Calculated properties

B3LYP gives sulphotsumoite (Bi$_{3}$Te$_{2}$S) (remark: doubtful) a calculated largest spacing between adjacent energy levels near the Fermi level of 0.232 eV and a calculated E$_{LUMO}$ − E$_{HOMO}$ of 0.232 eV. r2SCAN meta-GGA predicts that RbLi2YCl6 in R-3 has a calculated largest spacing between adjacent energy levels near the Fermi level of 5.867 eV and a calculated E$_{LUMO}$ − E$_{HOMO}$ of 5.867 eV.